First-principles data

Cu₂Cr₃SbSe₈ [R3̄m, No. 166], neutral Se vacancy (next to 3 Cr and 1 Cu), 28-atom supercell
functional: HSEsol
net spin moment of the cell: 18.13 μB
largest spin moment on one atom: 3.324 μB

HgZnSeTe [P3m1, No. 156], neutral Hg-on-Zn antisite (next to 4 Te), supercell size: 32 atoms, reference: pure elements
functional: HSE
remark: doubtful: it includes the strain energy of another functional's geometry
formation energy: 0.8 eV

KTlO2 [R-3m], (11-20) surface, 8.6 Å film
functional: GGA-PBEsol
ionization energy: 4.7 eV

(100) sodium zinc arsenate surface [I4̄, No. 82], 7.7 Å thick film
functional: GGA-PBEsol
electron affinity: 4.3 eV